Q: What does DFT-r2SCAN give for O at the Σ11 (332)[1-10] symmetric tilt grain boundary in bcc Mo (substituting for Mo 0.8 Å from the boundary plane, one solute atom per 0.93 nm²) (remark: this method missed its lab check; the solute relaxes over 1 Å off that site)?
A: The segregation energy relative to an interstitial site in bulk Mo (negative = favorable segregation) is -1.27 eV.